{"compound": "olivine Lu2ZnS4", "method": "HSE", "calculated band gap [eV]": 3.39, "experimental value": "band gap 3.7 eV (olivine type)"}
{"compound": "rhombohedral Mo2Fe3Si", "space_group": "R-3m, No. 166", "method": "OFR2", "calculated band gap [eV]": 0.00}
{"compound": "orthorhombic CaSc2O4", "space_group": "Cmcm, No. 63", "method": "PBE0", "calculated band gap [eV]": 5.27}
{"compound": "hexagonal AgCd3", "space_group": "P-6m2, No. 187", "method": "r²SCAN", "calculated band gap [eV]": 0.00}
{"compound": "triclinic Y4Zr3O12", "space_group": "P1, No. 1", "method": "HSE", "calculated band gap [eV]": 5.89}
{"compound": "monoclinic ScZr4Te8", "space_group": "C2/m, No. 12", "method": "r²SCAN", "calculated band gap [eV]": 0.00}
{"compound": "tetragonal PbZrO4", "space_group": "I4_1/a, No. 88", "method": "G0W0 with spin-orbit coupling", "calculated band gap [eV]": 3.12}
{"compound": "orthorhombic CeV2O5", "space_group": "Pbam, No. 55", "method": "HSE", "calculated band gap [eV]": 1.36}
{"compound": "hexagonal BaAgZn", "space_group": "P6_3/mmc, No. 194", "method": "r²SCAN", "calculated band gap [eV]": 0.00}
{"compound": "rhombohedral KZn4P3", "space_group": "R-3m, No. 166", "method": "HSE", "calculated band gap [eV]": 1.16}
{"compound": "triclinic Y2Zr5O13", "space_group": "P1, No. 1", "system": "non-spin-polarized", "method": "HSE", "calculated band gap [eV]": 5.59}
{"compound": "AgZrF6", "space_group": "I4/m", "method": "HSE", "calculated band gap [eV]": 3.00}